WHfSTe3 in P3m1, In substituting for Hf, 1 in 4 | PET-MAD-S 1.6 (machine-learned potential) (remark: doubtful: it includes the strain energy of another functional's geometry) | substitution energy E_sub: 2.83 eV
Zr2CS MAX phase, P substituting for S (P_S), 1 in 8 | r2SCAN (remark: doubtful) | substitution energy E_sub: 1.09 eV
ZnSe in I-4m2, I substituting for Se (I_Se), under -1% of biaxial strain in the (001) plane, 1 in 16 | PBE | substitution energy E_sub: 1.84 eV
Sn2STe in R-3m, Se substituting for S (Se_S), 1 in 7 | PET-OMAD-S (machine-learned potential) | substitution energy E_sub: 0.00 eV
CoCl2 in I-42d, In substituting for Co (In_Co), 1 in 10 | MACE-MPA-0 (machine-learned potential) | substitution energy E_sub: -1.19 eV
As2Se3, Sb substituting for Se (Sb_Se) (site 3 of 3) in a sheet, 1 in 18 | PBEsol (remark: doubtful: it includes the strain energy of another functional's geometry) | substitution energy E_sub: 1.14 eV
Cu2Sb in P4/nmm, P substituting for Sb, 1 in 8 | PBE | substitution energy E_sub: 0.28 eV
InAlPSb in P1, Fe substituting for Al (Fe_Al) (site 3 of 3), 1 in 6 | SevenNet-l3i5 (machine-learned potential) | substitution energy E_sub: 1.56 eV
Pt6GaSn in P4/mmm, As substituting for Sn (As_Sn), 1 in 4 | PBE | substitution energy E_sub: 1.24 eV
WMoSe2Te2 in P-6m2, S substituting for Se, 1 in 8 | rev-vdW-DF2 | substitution energy E_sub: -0.40 eV
α-Li2O, Pb substituting for Li (Pb_Li), 1 in 16 | PBEsol | substitution energy E_sub: 6.70 eV
Sc2In3GaN6 in P4mm, Y substituting for Sc (Y_Sc) (site 1 of 2), 1 in 8 | BLYP (remark: doubtful: it includes the strain energy of another functional's geometry) | substitution energy E_sub: 0.20 eV
wurtzite SiGe in P6_3mc, Bi substituting for Ge (Bi_Ge), 1 in 18 | LDA (remark: doubtful: it includes the strain energy of another functional's geometry) | substitution energy E_sub: 1.63 eV
α-GaN, O substituting for N (O_N), under -0.75% of biaxial strain in the (0001) plane, 1 in 18 | PBEsol | substitution energy E_sub: -0.58 eV
Sc3InGa2N6 in Cm, O substituting for N (O_N) (next to 1 Ga and 5 Sc), 1 in 12 | PBE (remark: doubtful: it includes the strain energy of another functional's geometry) | substitution energy E_sub: -1.98 eV
LaRu2Cd2B in P4/mmm, Ag substituting for Ru (Ag_Ru), 1 in 8 | MACE-MPA-0 (machine-learned potential) | substitution energy E_sub: -0.23 eV
SnWS3Se in P3m1, As substituting for Se (As_Se), under -1% of biaxial strain in the (0001) plane, 1 in 4 | r2SCAN+rVV10 (remark: doubtful: it includes the strain energy of another functional's geometry) | substitution energy E_sub: 1.49 eV
K2NaInP2 in C2/c, Mg substituting for In (Mg_In), 1 in 4 | PBEsol+D3 (remark: doubtful: it includes the strain energy of another functional's geometry) | substitution energy E_sub: 0.09 eV
B1 PbS, Cl substituting for S (Cl_S), 1 in 16 | PBEsol | substitution energy E_sub: -0.20 eV
LaYAl2O6 in R32, Pb substituting for Al (Pb_Al), 1 in 8 | PET-OMat-S (machine-learned potential) | substitution energy E_sub: 8.38 eV
BaMg2Bi2 in P-3m1, Sb substituting for Bi, 1 in 12 | r2SCAN | substitution energy E_sub: -0.39 eV
YCo2B2 in I4/mmm, Pd substituting for Co (Pd_Co), 1 in 10 | r2SCAN (remark: doubtful: it includes the strain energy of another functional's geometry) | substitution energy E_sub: 0.64 eV
ZrAgCu4 in F-43m, W substituting for Zr, 1 in 4 | PBE (remark: doubtful: it includes the strain energy of another functional's geometry) | substitution energy E_sub: 3.26 eV
Hf2TiMoSi4 in Pm, Al substituting for Si (Al_Si) (site 4 of 4), 1 in 16 | PBE | substitution energy E_sub: 0.54 eV
CoNi3Si8 in Pmmm, Ga substituting for Si (Ga_Si) (next to 4 Ni), 1 in 16 | SevenNet-l3i5 (machine-learned potential) | substitution energy E_sub: -0.08 eV
WAsBr, P substituting for As in a sheet, under +2% of biaxial strain in its plane, 1 in 12 | vdW-DF-cx (remark: doubtful: it includes the strain energy of another functional's geometry) | substitution energy E_sub: -0.24 eV
InGaAl4As6 in P2, S substituting for As (S_As) (next to 4 Al), 1 in 12 | PBEsol | substitution energy E_sub: 0.09 eV
YC2 in Immm, Ca substituting for Y (Ca_Y), under +1% of biaxial strain in the (100) plane, 1 in 8 | PET-OMat-S (machine-learned potential) | substitution energy E_sub: 0.72 eV
CsHClF in Ima2, Se substituting for Cl, 1 in 8 | PBEsol | substitution energy E_sub: 3.21 eV
Hf2Ta3NbC6 in P2/m, Pb substituting for Ta (Pb_Ta) (site 1 of 2), 1 in 6 | r2SCAN+rVV10 (remark: doubtful: it includes the strain energy of another functional's geometry) | substitution energy E_sub: 7.46 eV
Cu2GaScO4 in P-3m1, In substituting for Ga (In_Ga), 1 in 4 | PBEsol | substitution energy E_sub: 0.71 eV
In3GaP2As2 in R3m, Se substituting for As (Se_As) (next to 3 Ga and 1 In), 1 in 8 | PBE | substitution energy E_sub: -0.01 eV